Task: estimate the ωB97M-V//ωB97X-D3(BJ) result for the gas-phase dissociative ionization e⁻ + SnMe2(NH2) → SnMe(NH2) + CH3⁺ + 2 e⁻ (remark: not checked against measurements).
Answer: 0 K thermochemical limit for the reaction 10.97 eV

Task: estimate the CCSD(T)//ωB97X-D3(BJ) result for the gas-phase dissociative ionization e⁻ + InH3(py) → InH2(py)⁺ + H + 2 e⁻ (py: pyridine) (remark: not checked against measurements).
Answer: 0 K thermochemical limit for the reaction 8.35 eV

Task: estimate the CCSD(T)//ωB97X-D3(BJ) result for the CF$_2$I⁺ + CF$_2$I + 2e⁻ channel in electron ionization of gaseous CF$_2$ICF$_2$I (parent molecule: tetrafluoro-1,2-diiodoethane).
Answer: 0 K thermochemical limit for the reaction 11.76 eV

Q: What does ωB97M-V//ωB97X-D3(BJ) give for the gas-phase electron-impact ion-pair formation CF$_2$ClCF$_2$Cl + e⁻ → CF$_2$Cl⁺ + CF$_2$Cl⁻ + e⁻ (parent molecule: 1,2-dichlorotetrafluoroethane) (remark: not checked against measurements)?
A: The 0 K thermochemical limit for the reaction is 10.14 eV.

Q: What does B2GP-PLYP-D3(BJ)//ωB97X-D3(BJ) give for the gas-phase dissociative ionization e⁻ + SbFBr2 → SbFBr⁺ + Br + 2 e⁻ (remark: not checked against measurements)?
A: The 0 K thermochemical limit for the reaction is 11.16 eV.

Task: estimate the PBE0-D3(BJ)//ωB97X-D3(BJ) result for dissociative electron capture by gaseous SnH$_2$Br$_2$ to give SnH$_2$Br + Br⁻ (remark: not checked against measurements).
Answer: 0 K thermochemical limit for the reaction 0.04 eV

Task: estimate the PBE0-D3(BJ)//ωB97X-D3(BJ) result for the gas-phase dissociative electron attachment e⁻ + SnMe3(NHMe) → SnMe3 + NHMe⁻ (remark: not checked against measurements).
Answer: 0 K thermochemical limit for the reaction 2.55 eV

Task: estimate the PBE0-D3(BJ)//ωB97X-D3(BJ) result for the gas-phase ion-pair formation e⁻ + GaMe2(NC4H8) → GaMe(NC4H8)⁺ + CH3⁻ + e⁻ (ligand: pyrrolidino) (remark: not checked against measurements).
Answer: 0 K thermochemical limit for the reaction 9.20 eV

Q: What does PBE0-D3(BJ)//ωB97X-D3(BJ) give for the gas-phase dissociative electron attachment e⁻ + GaMe(OSiH3) → Ga(OSiH3)⁻ + CH3 (remark: not checked against measurements)?
A: The 0 K thermochemical limit for the reaction is 0.77 eV.

Task: estimate the CCSD(T)//ωB97X-D3(BJ) result for the gas-phase dissociative electron attachment e⁻ + tBuSH → StBu⁻ + H (parent molecule: tert-butanethiol) (remark: not checked against measurements).
Answer: 0 K thermochemical limit for the reaction 1.65 eV

Q: What does CCSD(T)//ωB97X-D3(BJ) give for the gas-phase DEA process e⁻ + Rh(NO) → Rh + NO⁻ (remark: not checked against measurements; some of this molecule's thresholds have a large triples correction; a ground state's spin is unsure; an atom's spin-orbit lowering may be too small)?
A: The 0 K thermochemical limit for the reaction is 2.78 eV.

Q: What does r2SCAN-D4//ωB97X-D3(BJ) give for dissociative ionization of gaseous CuCl(NH$_3$) by electron impact to give CuCl + NH$_3$⁺ + 2 e⁻ (remark: not checked against measurements)?
A: The 0 K thermochemical limit for the reaction is 11.90 eV.

Q: What does PBE0-D3(BJ)//ωB97X-D3(BJ) give for the gas-phase dissociative electron attachment e⁻ + SnMeF2 → SnMeF⁻ + F (remark: not checked against measurements)?
A: The 0 K thermochemical limit for the reaction is 2.60 eV.

Task: estimate the CCSD(T)//ωB97X-D3(BJ) result for the gas-phase ion-pair formation e⁻ + CF3OH → CF3O⁻ + H⁺ + e⁻ (parent molecule: trifluoromethanol) (remark: not checked against measurements).
Answer: 0 K thermochemical limit for the reaction 14.19 eV

Q: What does ωB97M-V//ωB97X-D3(BJ) give for gas-phase negative ion formation via e⁻ + ZrCl$_2$(NH$_2$) → ZrCl(NH$_2$)⁻ + Cl (remark: not checked against measurements)?
A: The 0 K thermochemical limit for the reaction is 4.43 eV.

Task: estimate the B2GP-PLYP-D3(BJ)//ωB97X-D3(BJ) result for the gas-phase dissociative electron attachment e⁻ + InMe(acac) → InMe + acac⁻ (acac: acetylacetonato) (remark: not checked against measurements).
Answer: 0 K thermochemical limit for the reaction -0.33 eV

Q: What does r2SCAN-D4//ωB97X-D3(BJ) give for the gas-phase ion-pair formation e⁻ + CH2=CHCN → CH2CCN⁺ + H⁻ + e⁻ (parent molecule: acrylonitrile) (remark: not checked against measurements)?
A: The 0 K thermochemical limit for the reaction is 12.83 eV.

Task: estimate the B2GP-PLYP-D3(BJ)//ωB97X-D3(BJ) result for the gas-phase DEA channel Ta(SH)$_4$ + e⁻ → Ta(SH)$_3$⁻ (rearranged) + SH (remark: not checked against measurements).
Answer: 0 K thermochemical limit for the reaction 0.39 eV

Q: What does B2GP-PLYP-D3(BJ)//ωB97X-D3(BJ) give for gas-phase dissociative attachment (e + AlH$_2$(NH$_3$) → NH$_3$ + AlH$_2$⁻) (remark: not checked against measurements)?
A: The 0 K thermochemical limit for the reaction is 0.02 eV.

Task: estimate the CCSD(T)//ωB97X-D3(BJ) result for the gas-phase dissociative electron attachment e⁻ + Al(tBu)2 → Al(tBu) + tBu⁻ (remark: not checked against measurements).
Answer: 0 K thermochemical limit for the reaction 1.38 eV

Task: estimate the PBE0-D3(BJ)//ωB97X-D3(BJ) result for e + HfH$_2$F$_2$ → H + HfHF$_2$+ + 2e (dissociative ionization, gas phase) (remark: not checked against measurements).
Answer: 0 K thermochemical limit for the reaction 10.99 eV

Task: estimate the ωB97M-V//ωB97X-D3(BJ) result for the gas-phase dissociative electron attachment e⁻ + Si(nPr)(OMe)2 → Si(nPr)(OMe)⁻ + OCH3 (remark: not checked against measurements).
Answer: 0 K thermochemical limit for the reaction 3.12 eV

Task: estimate the ωB97M-V//ωB97X-D3(BJ) result for the gas-phase dissociative ionization e⁻ + MoO2Cl2(NMe3) → MoOCl2(NMe3) + O⁺ + 2 e⁻ (remark: not checked against measurements; a ground state's spin is unsure).
Answer: 0 K thermochemical limit for the reaction 19.03 eV

Q: What does B2GP-PLYP-D3(BJ)//ωB97X-D3(BJ) give for the gas-phase dissociative electron attachment e⁻ + MoCl3(NMe2) → MoCl3 + NMe2⁻ (remark: not checked against measurements)?
A: The 0 K thermochemical limit for the reaction is 2.62 eV.

Task: estimate the r2SCAN-D4//ωB97X-D3(BJ) result for the gas-phase dissociative ionization e⁻ + CoI(CO) → Co(CO) + I⁺ + 2 e⁻ (remark: not checked against measurements; includes a large, rough spin-orbit shift).
Answer: 0 K thermochemical limit for the reaction 13.85 eV

Task: estimate the r2SCAN-D4//ωB97X-D3(BJ) result for the gas-phase dissociative ionization e⁻ + SbCl → Sb + Cl⁺ + 2 e⁻ (remark: not checked against measurements).
Answer: 0 K thermochemical limit for the reaction 16.25 eV

Q: What does ωB97M-V//ωB97X-D3(BJ) give for the gas-phase dissociative electron attachment e⁻ + As(OEt)2 → As(OEt)⁻ + OEt (remark: not checked against measurements; a structure keeps a stray imaginary mode)?
A: The 0 K thermochemical limit for the reaction is 2.09 eV.

Q: What does ωB97M-V//ωB97X-D3(BJ) give for the gas-phase dissociative electron attachment e⁻ + CMe2 → CMe⁻ + CH3 (remark: not checked against measurements; a ground state's spin is unsure)?
A: The 0 K thermochemical limit for the reaction is 3.12 eV.

Q: What does ωB97M-V//ωB97X-D3(BJ) give for the dipolar dissociation (DD) channel e⁻ + CoClBr → Cl⁻ + [CoBr]⁺ + e⁻ (gas phase) (remark: not checked against measurements)?
A: The 0 K thermochemical limit for the reaction is 9.15 eV.

Q: What does PBE0-D3(BJ)//ωB97X-D3(BJ) give for the gas-phase dissociative electron attachment e⁻ + RhCp(PMe3) → Rh(PMe3) + Cp⁻ (remark: not checked against measurements; a ground state's spin is unsure)?
A: The 0 K thermochemical limit for the reaction is 1.21 eV.

Q: What does ωB97M-V//ωB97X-D3(BJ) give for the gas-phase dissociative ionization e⁻ + InH(OMe) → In(OMe) + H⁺ + 2 e⁻ (remark: not checked against measurements)?
A: The 0 K thermochemical limit for the reaction is 14.34 eV.

Task: estimate the PBE0-D3(BJ)//ωB97X-D3(BJ) result for the gas-phase dissociative ionization e⁻ + CH2(SiMe3)2 → (CH3)3SiCHSi(CH3)3 + H⁺ + 2 e⁻ (parent molecule: bis(trimethylsilyl)methane) (remark: not checked against measurements).
Answer: 0 K thermochemical limit for the reaction 17.68 eV